Within PET-OMat-S (machine-learned potential), rhombohedral FeBi₂ScO₆ (R3, no. 146) ((0001) biaxial strain, ε = +1.2%) is found to have a volume of 13.7 Å³ per atom.
orthorhombic ordered W₀.₅Mo₀.₅N (Imm2, no. 44) (uniaxial strain ε = -1% along [100]) was studied in SevenNet-l3i5 (machine-learned potential), where its volume equals 10.2 Å³ per atom.
Cs2GeSe3 (C2/m) was studied in DFT (r2SCAN), where its volume equals 38.8 Å³ per atom.
MoAg (Cmmm) was studied in AM05, where its volume equals 15.7 Å³ per atom.
Within DFT (r2SCAN), trigonal Ga₂LaN₃ (P3̄m1, no. 164) is found to have a volume of 12.2 Å³ per atom.
trigonal VGaRb₄F₁₂ (P3̄m1, no. 164) (uniaxial strain ε = -1.5% along [0001]) was studied in r2SCAN+D3(BJ), where its volume equals 15.8 Å³ per atom.
Within WC, orthorhombic GaIn₂P₂As (Imm2, no. 44) ((001) biaxial strain, ε = +0.75%) is found to have a volume of 24.7 Å³ per atom.
tetragonal Mn₂ScLiO₄ (P4/nmm, no. 129) was studied in PBE+U, where its volume equals 12.2 Å³ per atom.